optB88-vdW//rev-vdW-DF2 predicts that H2(ads) on PtSi(011) (b < a < c setting) with outermost Si layer (remark: the same calculation in rev-vdW-DF2 missed its lab check on binding energies) has a harmonic free energy of adsorption at 10 Pa (200 °C) of 0.64 eV, a harmonic free energy of adsorption at 10 Pa (300 °C) of 0.78 eV and a harmonic free energy of adsorption at 10 Pa (400 °C) of 0.91 eV.
rev-vdW-DF2 predicts that TaF4 adsorbed on Al-terminated Al3Ta(110) (remark: this method missed its lab check on binding energies) has a harmonic free energy of adsorption at 10 Pa (200 °C) of -1.68 eV, a harmonic free energy of adsorption at 10 Pa (300 °C) of -1.39 eV and a harmonic free energy of adsorption at 10 Pa (400 °C) of -1.11 eV.
r2SCAN+rVV10//rev-vdW-DF2 predicts that ring fragment cyclo[CH(SiI3)CHCHCHCH] adsorbed on the Si-terminated NiSi2(111) facet (remark: the same calculation in rev-vdW-DF2 missed its lab check on binding energies) has a harmonic free energy of adsorption at 10 Pa (200 °C) of -0.24 eV, a harmonic free energy of adsorption at 10 Pa (300 °C) of 0.09 eV and a harmonic free energy of adsorption at 10 Pa (400 °C) of 0.41 eV.
r2SCAN+rVV10//rev-vdW-DF2 predicts that AlH2(CH2CHCH2)/CoAl(110) with mixed Al/Co termination (remark: the same calculation in rev-vdW-DF2 missed its lab check on binding energies; some starts fell apart, so it may be short-lived; the slab's lower magnetic state isn't used) has a harmonic free energy of adsorption at 10 Pa (200 °C) of -2.79 eV, a harmonic free energy of adsorption at 10 Pa (300 °C) of -2.54 eV and a harmonic free energy of adsorption at 10 Pa (400 °C) of -2.29 eV.
RPBE//rev-vdW-DF2 gives C6H6 adsorbed on the Ru (10-15) facet (remark: the same calculation in rev-vdW-DF2 missed its lab check on binding energies) a harmonic free energy of adsorption at 10 Pa (200 °C) of 0.26 eV, a harmonic free energy of adsorption at 10 Pa (300 °C) of 0.51 eV and a harmonic free energy of adsorption at 10 Pa (400 °C) of 0.75 eV.
rev-vdW-DF2 predicts that Al(C2H5)2Cp adsorbed on Al-terminated θ-CuAl2(001) (remark: this method missed its lab check on binding energies) has a harmonic free energy of adsorption at 10 Pa (200 °C) of 0.39 eV, a harmonic free energy of adsorption at 10 Pa (300 °C) of 0.72 eV and a harmonic free energy of adsorption at 10 Pa (400 °C) of 1.05 eV.
rev-vdW-DF2 gives NO adsorbed on the Mo (321) facet (remark: this method missed its lab check on binding energies; some starts fell apart, so it may be short-lived) a harmonic free energy of adsorption at 10 Pa (200 °C) of -2.38 eV, a harmonic free energy of adsorption at 10 Pa (300 °C) of -2.13 eV and a harmonic free energy of adsorption at 10 Pa (400 °C) of -1.87 eV.
rev-vdW-DF2 gives CH3CHCH2 adsorbed on Ru/Si-terminated CsCl-type RuSi(110) (remark: this method missed its lab check on binding energies) a harmonic free energy of adsorption at 10 Pa (200 °C) of 0.38 eV, a harmonic free energy of adsorption at 10 Pa (300 °C) of 0.65 eV and a harmonic free energy of adsorption at 10 Pa (400 °C) of 0.90 eV.
rev-vdW-DF2 gives SiH2I2 on the Si-terminated (10-12) surface of TaSi2 (remark: this method missed its lab check on binding energies; some starts fell apart, so it may be short-lived) a harmonic free energy of adsorption at 10 Pa (200 °C) of 0.13 eV, a harmonic free energy of adsorption at 10 Pa (300 °C) of 0.38 eV and a harmonic free energy of adsorption at 10 Pa (400 °C) of 0.64 eV.
RPBE//rev-vdW-DF2 predicts that AlF adsorbed on Al-terminated γ-TiAl(110) (remark: the same calculation in rev-vdW-DF2 missed its lab check on binding energies) has a harmonic free energy of adsorption at 10 Pa (200 °C) of -0.74 eV, a harmonic free energy of adsorption at 10 Pa (300 °C) of -0.51 eV and a harmonic free energy of adsorption at 10 Pa (400 °C) of -0.29 eV.
rev-vdW-DF2 gives CO adsorbed on Co(0001) (remark: this method missed its lab check on binding energies) a harmonic free energy of adsorption at 10 Pa (200 °C) of -0.66 eV, a harmonic free energy of adsorption at 10 Pa (300 °C) of -0.43 eV and a harmonic free energy of adsorption at 10 Pa (400 °C) of -0.20 eV.
RPBE//rev-vdW-DF2 predicts that SiCl4 adsorbed on Mo/Si-terminated tetragonal MoSi2(110) (remark: the same calculation in rev-vdW-DF2 missed its lab check on binding energies) has a harmonic free energy of adsorption at 10 Pa (200 °C) of 0.81 eV, a harmonic free energy of adsorption at 10 Pa (300 °C) of 1.05 eV and a harmonic free energy of adsorption at 10 Pa (400 °C) of 1.28 eV.